{"compound": "cubic diindium trioxide", "system": "S_O center, charge +1, spin 1/2, about C1 symmetry, nucleus: In with 6 O at 2.12 to 2.25 Å, 3.57 Å from the atom with the most spin", "method": "HSE", "remark": "this charge is never the stable one; the isotropic part lacks core polarization", "smallest-magnitude principal component of the indium-115 hyperfine interaction [MHz]": -50.7, "intermediate-magnitude principal value of the ¹¹⁵In hyperfine tensor [MHz]": -51.2, "¹¹⁵In HFC tensor principal value of greatest magnitude [MHz]": -55.1}
{"compound": "monoclinic indium gallium zinc oxide", "space_group": "P2/m", "system": "V_Zn center, Ga and Zn ordered in rows, charge -1, spin 1/2, about Cs symmetry, nucleus: In with 6 O at 2.13 to 2.23 Å, 2.21 Å from the atom with the most spin, mean of 2 alike", "method": "HSE", "remark": "this charge is never the stable one; the isotropic part lacks core polarization", "smallest-magnitude principal component of the indium-115 hyperfine interaction [MHz]": -170, "intermediate-magnitude principal value of the ¹¹⁵In hyperfine tensor [MHz]": -173, "¹¹⁵In HFC tensor principal value of greatest magnitude [MHz]": -175}